DFT results

When La<sub>2</sub>VAgN (#123) is calculated with r2SCAN, the NN V–N separation is 1.94 Å, the NN La–N separation is 2.67 Å and the NN La–Ag separation is 3.30 Å. We ran r2SCAN on Ca<sub>2</sub>Ni<sub>4</sub>AlP<sub>3</sub> (#115) and found that its NN Ni–P separation is 2.27 Å, its NN Ni–Al separation is 2.35 Å and its NN Ca–P separation is 2.95 Å. When Zr2AgAu2 (P4/mbm) is calculated with r2SCAN, the NN Zr–Au separation is 2.75 Å and the NN Ag–Au separation is 2.95 Å. When NaAlTe<sub>2</sub> (#122) is calculated with r²SCAN+rVV10, the NN Al–Te separation is 2.61 Å and the NN Na–Te separation is 3.10 Å. We ran r2SCAN on La<sub>2</sub>CoCu<sub>2</sub> (#12) and found that its NN Co–Cu separation is 2.41 Å and its NN La–Co separation is 2.94 Å. When orthorhombic PdGe is calculated with r2SCAN, the NN Pd–Ge separation is 2.49 Å. We ran r²SCAN+rVV10 on Cs2OsO3 (P63/mmc) and found that its NN Os–O separation is 1.78 Å and its NN Cs–O separation is 2.96 Å. We ran r²SCAN+rVV10 on Rb<sub>5</sub>H<sub>4</sub>At (#12) and found that its NN Rb–H separation is 2.86 Å and its NN Rb–At separation is 3.67 Å. When Ir2GaBiS6 (P21/m) is calculated with r2SCAN, the NN Ga–S separation is 2.26 Å, the NN Ir–S separation is 2.36 Å and the NN Bi–S separation is 2.64 Å. When Na<sub>3</sub>Y<sub>2</sub>PuS<sub>6</sub> (#12) is calculated with r2SCAN, the NN Y–S separation is 2.75 Å, the NN Pu–S separation is 2.80 Å and the NN Na–S separation is 2.90 Å. We ran r2SCAN on CaLa<sub>3</sub>Ru (#8) and found that its NN La–Ru separation is 2.64 Å, its NN Ca–Ru separation is 3.01 Å and its shortest Ca–Ca distance is 3.94 Å. We ran r²SCAN+rVV10 on AcNiSb (#194) and found that its NN Ni–Sb separation is 2.57 Å and its NN Ac–Ni separation is 3.40 Å. We ran r²SCAN+rVV10 on SrFeZnP (P4/nmm) and found that its NN Fe–P separation is 2.29 Å, its shortest Zn–Zn distance is 2.67 Å and its NN Sr–P separation is 3.09 Å. We ran r²SCAN+rVV10 on Cs<sub>2</sub>MgPo<sub>2</sub> (#72) and found that its NN Mg–Po separation is 2.90 Å and its NN Cs–Po separation is 3.92 Å. We ran r2SCAN on LiYCr<sub>2</sub>O<sub>8</sub> (#119) and found that its NN Cr–O separation is 1.63 Å, its NN Y–O separation is 2.28 Å and its NN Li–O separation is 2.29 Å. We ran r2SCAN on Mg<sub>4</sub>Rh<sub>2</sub>SnSi (#187) and found that its NN Rh–Si separation is 2.52 Å, its NN Rh–Sn separation is 2.52 Å, its NN Mg–Rh separation is 2.82 Å and its shortest Mg–Mg distance is 2.84 Å. We ran r²SCAN+rVV10 on Sr<sub>2</sub>RhGa (#160) and found that its NN Rh–Ga separation is 2.47 Å, its NN Sr–Rh separation is 3.24 Å and its NN Sr–Ga separation is 3.25 Å. When Li<sub>3</sub>Tl<sub>3</sub>CdI<sub>8</sub> (#166) is calculated with r²SCAN+rVV10, the NN Li–I separation is 3.00 Å, the NN Cd–I separation is 3.02 Å and the NN Tl–I separation is 3.45 Å. When TlHSeO<sub>3</sub> (#2) is calculated with r2SCAN, the NN H–O separation is 1.00 Å, the NN Se–O separation is 1.67 Å and the NN Tl–O separation is 2.75 Å. When La<sub>5</sub>Ni<sub>2</sub>Bi (#140) is calculated with r2SCAN, the NN La–Ni separation is 3.03 Å and the NN La–Bi separation is 3.49 Å. When CsGd<sub>2</sub>CuSeS<sub>3</sub> (#63) is calculated with r²SCAN+rVV10, the NN Cu–S separation is 2.33 Å, the NN Gd–S separation is 2.71 Å, the NN Gd–Se separation is 2.97 Å and the NN Cs–S separation is 3.37 Å. We ran r2SCAN on PdBr<sub>3</sub>F (#12) and found that its NN Pd–F separation is 1.93 Å and its NN Pd–Br separation is 2.44 Å. We ran r2SCAN on Cu2CeGe2 (I4/mmm) and found that its NN Cu–Ge separation is 2.45 Å and its NN Ce–Ge separation is 3.19 Å. When LaRu<sub>2</sub>SbN (#63) is calculated with r2SCAN, the NN Ru–N separation is 1.84 Å, the NN Ru–Sb separation is 2.65 Å and the NN La–N separation is 2.82 Å.